LDA predicts that the (100) surface of NbVO5 [P4/nmm] (16.9 Å film) has a calculated energy band gap of 1.65 eV.
rev-vdW-DF2 gives hexagonal Hf₆AlAs₂ [P-62m, no. 189] a calculated energy band gap of 0.00 eV.